{"formula": "gaseous CrOF3", "case": "name: trifluorooxochromium", "xc": "ωB97M-V without VV10//ωB97X-D3(BJ)", "dipole moment [D]": 1.14}
{"formula": "pristine (100) surface of TiN", "case": "reaction [C5H4N]* + Mo(NtBu)2(NMe2)2 → NMe2* + [C5H4N]Mo(NtBu)2(NMe2)* (Mo(NtBu)2(NMe2)2 = bis(tert-butylimido)bis(dimethylamido)molybdenum) at a full inhibitor layer of pyridine (bound by pyridine → C5H4N* + ½ H2; 4.5 per nm²), less one molecule per cell,, 1.78 nm² cell, gas at 10 Pa", "xc": "transition-state theory on r²SCAN+rVV10", "remark": "not checked against measurements; from a constrained structure, not a true saddle; with estimated vibrations", "log10 of the forward prefactor in s⁻¹ at 250 °C, with the adsorbed state as the initial state": 8.6, "lg(k/s⁻¹) for the reaction starting from the adsorbed state, 250 °C": -29.5}
{"formula": "amorphous InGaZnO_x (In/Ga/Zn molar ratio 1/4/1)", "case": "Ga atom (neighbours O at 1.79, 1.89, 1.95, 2.04 and 2.18 Å; nearest metal Ga at 2.96 Å; 2.4 Å from the defect) at interstitial H (charge +1; as a hydroxyl; nearest metals Ga at 2.4 Å, Ga at 2.5 Å, Ga at 2.6 Å, Ga at 2.6 Å and In at 2.7 Å)", "xc": "HSE06 ΔSCF on r²SCAN geometries", "remark": "not checked against measurements; a learned potential made the glass; without the cell's charged background, about 0.2 eV higher per unit of positive charge", "EB(Ga 2p) − ⟨EB(Ga 2p, defect-free film)⟩ [eV]": 0.38}
{"formula": "amorphous InGaZnO_x (In/Ga/Zn molar ratio 5/1/6)", "case": "O atom (bonded to 1 Ga and 2 Zn; 1.63 Å from the defect) at interstitial H (charge -1; as a hydroxyl; nearest metals Zn at 2.3 Å, Zn at 2.3 Å, Zn at 2.5 Å, In at 2.6 Å and Ga at 2.7 Å)", "xc": "HSE06 on r²SCAN geometries", "remark": "such values missed their lab check; a learned potential made the glass; it may ionize in a larger cell; metals trap two of the electrons, and in HSE06 such forms are almost never as stable as charge +1; includes a lasting rearrangement of the glass", "electric quadrupole coupling constant C_Q of the O-17 nucleus [MHz]": 2.79}
{"formula": "alpha-quartz SiO2", "case": "complex of a substitutional Hf impurity at the Si site and the O self-interstitial, charge -1, spin 1/2, about C1 symmetry, nucleus: Hf with 5 O at 1.94 to 2.05 Å, part of the defect, 2.04 Å from the atom with the most spin", "xc": "DD-PBE0 on HSE06 geometries", "remark": "the isotropic part lacks core polarization", "isotropic hyperfine coupling constant of ¹⁷⁷Hf [MHz]": -48.0, "dipolar ¹⁷⁷Hf hyperfine coupling constant T (A∥ = a_iso + 2T) [MHz]": 0.81}
{"formula": "TaCp adsorbed on Al-terminated Al3Ta(110)", "xc": "rev-vdW-DF2", "shortest Ta–Al bond length between adsorbate and surface [angstrom]": 2.63, "r_max(Ta–C), adsorbate-internal bonds [angstrom]": 2.43, "longest C-C bond length in the adsorbate [angstrom]": 1.44}
{"formula": "freestanding (011)-oriented Hf0.5Zr0.5O2 thin film 8 cation layers thick, cut from the ferroelectric orthorhombic Pca2_1 phase", "case": "polar axis c, Hf and Zr in alternate planes, with 3 HF taken up on each face per 37 Å² cell", "xc": "one-shot HSE06 on r²SCAN+rVV10 orbitals and geometries", "remark": "not checked against measurements; sensitive to the arrangement of H; the k-mesh can miss a band edge", "IP of the P+ surface [eV]": 6.98, "E_vac − E_VBM at the negative polar surface [eV]": 8.57, "electron affinity E_vac − EC on the side with positive bound polarization charge [eV]": 2.36, "EA of the negatively polarized surface [eV]": 3.95, "theoretical electronic band gap (counting any surface states) [eV]": 4.62}
{"formula": "the gas-phase dissociative electron attachment e⁻ + Si(nPr)Cl2 → Si(nPr)Cl⁻ + Cl", "xc": "ωB97M-V//ωB97X-D3(BJ)", "remark": "not checked against measurements", "thermodynamic threshold (T = 0 K) [eV]": 2.47}